Calculated properties

Formula	Space group	System	Functional	Result
MnCo<sub>5</sub>Ga<sub>2</sub>	I4/mmm	(110) in-plane biaxial strain of -2%	PET-OMat-S (machine-learned potential)	energy relative to the unstrained cell 4.941 meV/atom; mean in-plane stress, positive in tension -3.207 GPa
YCuPb	P6<sub>3</sub>/mmc	-	HSE12s+SOC	calculated band gap 0.00 eV